Simulation summary

Calculations on the (110) surface of HfAuCuIn in F-43m (4.6 Å film) with r²SCAN+SOC yield a density of states within about 0.2 eV of the Fermi level of 0.630 states/eV per atom.